Simulation summary

With r2SCAN, we obtain for cubic Ca₃B₂N₄ (space group Pm3̄m) a V/N of 14.1 Å³/atom. With r²SCAN+U, we obtain for triclinic Lu₂Bi₂Te₂O₉Cl₂ (space group P1) a shear elastic modulus of 29 GPa and an elastic modulus (E) of 73 GPa. Calculations on hexagonal MgPt₃TlSb (space group P6₃/mmc) with r²SCAN+rVV10 yield a bulk modulus K of 131 GPa. Calculations on an orthorhombic MnB₁₃C(010) slab (space group Ima2) with r2SCAN yield a surface energy γ of 2.36 J/m². With r2SCAN, we obtain for a tetragonal Li₂HgZn₂SnS₆(110) slab (space group P4̄) a surface energy γ of 0.59 J/m². With r²SCAN+rVV10, we obtain for rhombohedral Mg₄ZnSe₅ (space group R3m) a calculated density of 3.66 g/cm^3, a formation energy with respect to competing phases of 30 meV per atom and a cohesive energy Ec of 3.56 eV per atom. With r2SCAN, we obtain for trigonal SrZr₂ON₂ (space group P3̄m1) a net magnetic moment μ of 0.00 μB per atom. With r2SCAN, we obtain for tetragonal Mn₃Si₅ (space group P4̄n2) a largest site-resolved magnetic moment of 1.77 μB, a magnetization of 0.12 T, a magnitude of the spin polarization at the Fermi level of 100 % and an energy change from FM to the most stable non-FM ordering of 19 meV per magnetic atom. With r²SCAN+rVV10, we obtain for Cs2Cu2SnS4 (space group Ibam) a calculated density of 4.68 g/cm^3 and a cohesive energy Ec of 3.68 eV per atom. Calculations on trigonal Sr₃TeSe₂ (space group P3̄m1) with r²SCAN+rVV10 yield a net magnetic moment μ of 0.00 μB per atom. Calculations on a monoclinic Li₆Bi₇Te₁₄(001) slab (space group P2/m) with r²SCAN+rVV10 yield a work function φ of 5.70 eV. Calculations on tetragonal Y₂O(SeO₃)₂ (space group I4/m) with HSE06 yield a theoretical direct gap Eg^dir of 5.40 eV. Calculations on orthorhombic CsAg₂PSe₃S (space group Ama2) with r2SCAN yield a theoretical direct gap Eg^dir of 1.40 eV. Calculations on the (001) surface of Pd5AgAu3In (space group P4/nmm) with RPBE yield an O adsorption energy (RPBE) of 2.60 eV, a ΔE_OH* (RPBE) of 1.04 eV and a relative adsorption energy Ead(O) − Ead(OH) at the RPBE level of 1.56 eV. With r2SCAN, we obtain for cubic Li₁₇Zn₁₅N₁₆ (space group I4̄3m) a bulk modulus K of 124 GPa. Calculations on monoclinic Ga₂Si₂O₇ (space group P2₁/c) with derived from a search for surface states (r²SCAN) (remark: may differ on a face or cut of like energy; a learned potential puts a cut that couldn't be used 0.24 J/m² lower) yield a semilocal Eg(surface)/Eg(bulk) of 92 %.